Calculated properties

formula & space group & system & functional & remark & result \\
\hline
FeB-type YNi & Pnma & Ni and Y on each other's sites, charge: 0 & r²SCAN & - & energy to exchange two nearby atoms 4.22 eV \\
InGaZnO4 (IGZO) & #10 & indium vacancy adjacent to hafnium substituting for indium, ordered mixed crystal & HSE06 & the host may rearrange around Hf_In–v_In(+1); Hf_In–v_In can rearrange into a lower defect & transition level above valence band (+1/-1) 1.13 eV; transition level below conduction band (+1/-1) 1.86 eV \\
α-SrCN2 & Pnma & N vacancy, site 4c at 0.42 0.25 0.32 & r2SCAN with HSE06 band edges & - & zero phonon line (hole capture at charge 0) 3.58 eV; relaxation energy (hole capture at charge 0) 1.12 eV; mean phonon energy (hole capture at charge 0) 116 meV; classical barrier to nonradiative capture (hole capture at charge 0) 1.34 eV; emission peak if radiative (hole capture at charge 0) 2.46 eV; emission width at 300 K (hole capture at charge 0) 0.86 eV \\
Sr3IrO6 & P21/c & (10-1) surface, ending in O over O & r²SCAN & - & moment within spheres of topmost atoms (Ir) 1.01 μB \\